Simulation summary

* CuPtPSe2 in Cmc21, no. 36, (100) surface plane, CuPtPSe2-terminated, with CuPtPSe2 beneath: r2SCAN outer atoms move out from slab middle (Pt) -0.35 Å, outer atoms move out from slab middle (P) -0.17 Å, outer atoms move out from slab middle (Cu) -0.37 Å
* bcc aluminum, (111) surface plane, Al-terminated, with Al beneath: r2SCAN outer atoms move out from slab middle (Al) -0.20 Å
* BaCu2S2 in Pnma, (001) surface, ending in CuS over Cu: r2SCAN outer atoms move out from slab middle (Cu) -0.41 Å, outer atoms move out from slab middle (S) 0.15 Å
* FeB-type YCu, (102) surface plane, terminated by 2 Cu, with Y beneath: r2SCAN outer atoms move out from slab middle (Cu) -0.23 Å
* calcium molybdate in I41/amd, no. 141, (100) surface plane, O-terminated, with CaMoO2 beneath: r2SCAN outer atoms move out from slab middle (O) -0.06 Å
* B2 cesium iodide, (100) surface plane, terminated by a half-occupied layer of I, with Cs beneath: r2SCAN+rVV10 outer atoms move out from slab middle (I) -0.30 Å
* Ca6Al2O in C2/m, no. 12, (31-1) surface plane, Ca-terminated, with Ca and Ca beneath: r2SCAN outer atoms move out from slab middle (Ca) -0.13 Å
* La2Cu2P3 in C2/m, no. 12, (001) surface plane, La-terminated, with P beneath: r2SCAN outer atoms move out from slab middle (La) -0.14 Å
* Ba3Pt2O7 in Cc, no. 9, (010) surface plane, terminated by 3 O, with Ba3Pt3O2 beneath: r2SCAN outer atoms move out from slab middle (O) -0.17 Å
* lead aluminate in Ama2, no. 40, (010) surface plane, terminated by a half-occupied layer of O, with Pb beneath: r2SCAN outer atoms move out from slab middle (O) -0.06 Å
* B2 NiGa, (110) surface plane, NiGa-terminated, with NiGa beneath: r2SCAN outer atoms move out from slab middle (Ga) 0.14 Å, outer atoms move out from slab middle (Ni) -0.10 Å
* La2Sb in I4/mmm, no. 139, (001) surface plane, La-terminated, with Sb beneath: r2SCAN+rVV10 outer atoms move out from slab middle (La) -0.19 Å
* NiAs-type cobalt(II) sulfide in P63/mmc, no. 194, (11-20) surface plane, CoS-terminated, with CoS beneath: r2SCAN outer atoms move out from slab middle (S) 0.24 Å
* T′-Nd2CuO4 in I4/mmm, (103) surface, ending in half a plane of O over O and Nd: r2SCAN outer atoms move out from slab middle (O) -0.43 Å
* ScRh3B in Pm-3m, (111) surface, ending in half a plane of B over ScRh3: r2SCAN outer atoms move out from slab middle (B) -0.05 Å
* Sr2Ir5B4 in Fmmm, no. 69, (001) surface plane, terminated by a half-occupied layer of Ir, with Sr beneath: r2SCAN outer atoms move out from slab middle (Ir) -0.14 Å
* PdSi3P4 in I-42m, no. 121, (101) surface plane, terminated by a half-occupied layer of Pd, with P beneath: r2SCAN outer atoms move out from slab middle (Pd) -1.35 Å
* Ba2SiTe4 in P21/m, no. 11, (001) surface plane, Ba-terminated, with Te beneath: r2SCAN+rVV10 outer atoms move out from slab middle (Ba) -0.40 Å
* SrNi2Si2 in Cmcm, (110) surface, ending in 2 Si over SrNi2: r2SCAN outer atoms move out from slab middle (Si) 0.01 Å
* manganese bismuth selenide in C2/m, no. 12, (31-2) surface plane, Se-terminated, with Bi beneath: r2SCAN+rVV10 outer atoms move out from slab middle (Se) 0.15 Å
* Sc2Mo3Si4 in Pnma, no. 62, (001) surface plane, Sc2Mo2-terminated, with Si beneath: r2SCAN outer atoms move out from slab middle (Mo) -0.23 Å, outer atoms move out from slab middle (Sc) -0.07 Å
* SrCd2As2 in P-3m1, (10-11) surface, ending in Cd over As: r2SCAN+rVV10 outer atoms move out from slab middle (Cd) -0.50 Å
* BaNb5O8 in P4/m, (100) surface, ending in half a plane of Ba over O: r2SCAN outer atoms move out from slab middle (Ba) -0.34 Å
* TbPt2Si in Pnma, no. 62, (101) surface plane, Tb-terminated, with Tb and Pt2Si beneath: r2SCAN outer atoms move out from slab middle (Tb) -0.14 Å